DFT results

famatinite (Cu3SbS4), Ta replacing Sb, 1 out of 4 / SOGGA11 (remark: doubtful: it includes the strain energy of another functional's geometry) / ΔE_sub -3.05 eV
rhombohedral Sc7NiCl12 (space group R-3, no. 148), Zr replacing Sc (next to 6 Cl), 1 out of 14 / r²SCAN+rVV10 (remark: doubtful: it includes the strain energy of another functional's geometry) / ΔE_sub 1.80 eV
wolframite-type InNbO4, P replacing In, 1 out of 4 / r²SCAN+rVV10 / ΔE_sub 2.28 eV
β-CoAl, Zn replacing Al, 1 out of 16 / HSE06 / ΔE_sub 1.11 eV